(11-20)-oriented trigonal SrSiTeO₆ surface (space group P312), outermost layer O, subsurface O and O | r²SCAN | outer atoms move out from slab middle (O): 0.10 Å
(010)-oriented monoclinic Gd₃Co₂Ge₄ surface (space group C2/m), outermost layer Gd₃Co₂Ge₄, subsurface Gd₃Co₂Ge₄ | r²SCAN | outer atoms move out from slab middle (Co): -0.14 Å | outer atoms move out from slab middle (Gd): -0.04 Å | outer atoms move out from slab middle (Ge): 0.05 Å